Calculated properties

formula & system & theory & Y-O bond length (3 nearest O atoms) [Å] & Y–O bond-stretching force constant (3 nearest O neighbours) [eV/Å²] & d(Y–O) for the 4th–6th nearest O atoms [Å] & Y–O stretching force constant for the 4th to 6th nearest O atoms [eV/Å²] \\
\hline
corundum (alumina) & $\mathrm{Y_{Al}}$, charge-neutral & DFT-HSE06 & 2.05 & 15.3 & 2.28 & 3.8 \\